ordered In0.75Al0.25As (space group P-4m2), neutral As vacancy defect (next to 2 Al and 2 In), 32 atoms per supercell, pure elements as reference / DFT (PBEsol) / defect formation energy 2.94 eV
ZrHfCS (space group R3m), neutral S self-interstitial, 28 atoms per supercell, pure elements as reference / SevenNet-l3i5 (machine-learned potential) / defect formation energy 5.12 eV